- tetragonal (P42/nmc) Hf0.75Zr0.25O2 with Si on 6.25% of the cation sites, stress-free, one quasi-random Hf23Zr7Si2O64 cell: GGA-PBEsol (remark: not checked against measurements; the tetragonal cell is distorted, and is tetragonal only on average) calculated band gap (counting any defect levels) 4.26 eV
- wurtzite ZnO with Be on 25% of the cation sites, (0001) film at +2% biaxial strain, one quasi-random Zn36Be12O48 cell, uniform polarization reversal through the layered hexagonal structure: r2SCAN+rVV10 mean travel of the anions relative to the cations 1.085 Å, effective charge of an anion over its travel -2.04 e